First-principles data

1. Ni3Cr2B6 [Amm2, No. 38]: DFT (r2SCAN) electronic DOS at the Fermi energy 0.47 per eV per atom
2. Fe4HfSb [F-43m, No. 216]: DFT (r2SCAN) electronic DOS at the Fermi energy 0.21 per eV per atom
3. ScCoBC [P4/nmm]: DFT (r2SCAN) electronic DOS at the Fermi energy 0.43 per eV per atom
4. Bi5Y6Te [C2/m, No. 12]: r²SCAN+rVV10 electronic DOS at the Fermi energy 0.21 per eV per atom
5. Ta14NbSn [Cmmm]: DFT (r2SCAN) electronic DOS at the Fermi energy 1.12 per eV per atom
6. NbTi4B6 [Cmmm, No. 65]: DFT (r2SCAN) electronic DOS at the Fermi energy 0.42 per eV per atom
7. La2Mg4CoRh [Amm2]: DFT (r2SCAN) electronic DOS at the Fermi energy 0.59 per eV per atom
8. Sb3Te [Pmm2, No. 25]: r²SCAN+rVV10 electronic DOS at the Fermi energy 0.51 per eV per atom
9. LaCo4Si4 [I4/m]: DFT (r2SCAN) electronic DOS at the Fermi energy 0.28 per eV per atom
10. Sc4La [I4/m, No. 87]: DFT (r2SCAN) electronic DOS at the Fermi energy 1.52 per eV per atom
11. Cr4NbSc [F-43m, No. 216]: DFT (r2SCAN) electronic DOS at the Fermi energy 0.40 per eV per atom
12. IrNi2Cr [P4/mmm, No. 123]: DFT (r2SCAN) electronic DOS at the Fermi energy 1.00 per eV per atom
13. GaNi3La3 [Cmcm, No. 63]: DFT (r2SCAN) electronic DOS at the Fermi energy 0.84 per eV per atom
14. Hf2NiN [Cmcm]: DFT (r2SCAN) electronic DOS at the Fermi energy 0.52 per eV per atom
15. MnY2Na3Se6 [C2/m, No. 12]: DFT (r2SCAN) electronic DOS at the Fermi energy 0.16 per eV per atom
16. AgMgBaGe2 [I-4m2, No. 119]: DFT (r2SCAN) electronic DOS at the Fermi energy 0.26 per eV per atom
17. AlCu3Sc4 [P4/mmm, No. 123]: DFT (r2SCAN) electronic DOS at the Fermi energy 0.59 per eV per atom
18. Cr2CoNi [Pmmm]: DFT (r2SCAN) electronic DOS at the Fermi energy 1.00 per eV per atom
19. GaRh2Ce2 [C2/c, No. 15]: DFT (r2SCAN) electronic DOS at the Fermi energy 1.19 per eV per atom
20. Ga2CuLu [Cmcm, No. 63]: DFT (r2SCAN) electronic DOS at the Fermi energy 0.35 per eV per atom
21. Zn5CuY6 [Cmmm, No. 65]: DFT (r2SCAN) electronic DOS at the Fermi energy 0.84 per eV per atom
22. Hf2Pd9Pt [P4/mmm]: DFT (r2SCAN) electronic DOS at the Fermi energy 0.53 per eV per atom
23. In3Au4Si [Pmm2, No. 25]: DFT (r2SCAN) electronic DOS at the Fermi energy 0.28 per eV per atom
24. WPd6Pt2 [C2/m]: DFT (r2SCAN) electronic DOS at the Fermi energy 0.69 per eV per atom
25. In6Ca5 [Immm, No. 71]: DFT (r2SCAN) electronic DOS at the Fermi energy 0.42 per eV per atom
26. BaScF6 [R-3m]: DFT (r2SCAN) electronic DOS at the Fermi energy 0.58 per eV per atom
27. AgCu3La2 [Fmmm, No. 69]: DFT (r2SCAN) electronic DOS at the Fermi energy 0.59 per eV per atom
28. Mn4ZrHf [P63mc, No. 186]: DFT (r2SCAN) electronic DOS at the Fermi energy 0.49 per eV per atom
29. AlNi2Sc3 [P4/mmm, No. 123]: DFT (r2SCAN) electronic DOS at the Fermi energy 0.61 per eV per atom
30. ZnRu5Y2B2 [P4/mbm, No. 127]: DFT (r2SCAN) electronic DOS at the Fermi energy 0.85 per eV per atom
31. Zr4GeC2 [Cmcm, No. 63]: DFT (r2SCAN) electronic DOS at the Fermi energy 0.43 per eV per atom
32. Nb5VSb2 [P-4m2]: DFT (r2SCAN) electronic DOS at the Fermi energy 0.37 per eV per atom